Computed values

HSE06 + Boltzmann transport with a constant mean free path gives Sc6Pb5 (Ibam) (r2SCAN structure, axes c < a < b) (remark: the same calculation in r2SCAN missed its lab check) an apparent carrier density from the size of the mean Hall coefficient at 295 K of 0.881 ×10²² cm⁻³ and a Hall mobility at 295 K per nm of mean free path of 1.61 cm²/(V s).
LAK + Boltzmann transport with a constant mean free path predicts that Mg2Rh (I4/mmm) (r2SCAN structure) (remark: the same calculation in r2SCAN missed its lab check) has an apparent carrier density from the size of the mean Hall coefficient at 295 K of 3.81 ×10²² cm⁻³ and a Hall mobility at 295 K per nm of mean free path of 1.24 cm²/(V s).
HSE06 + Boltzmann transport with a constant mean free path gives Nb (r2SCAN structure) (remark: the same calculation in r2SCAN missed its lab check) an apparent carrier density from the size of the mean Hall coefficient at 295 K of 6.60 ×10²² cm⁻³ and a Hall mobility at 295 K per nm of mean free path of 2.34 cm²/(V s).
PBEsol + Boltzmann transport with a constant mean free path predicts that TaNiGe (Pnma) (r2SCAN structure, axes b < a < c) (remark: the same calculation in r2SCAN missed its lab check) has an apparent carrier density from the size of the mean Hall coefficient at 295 K of 2.63 ×10²² cm⁻³ and a Hall mobility at 295 K per nm of mean free path of 1.25 cm²/(V s).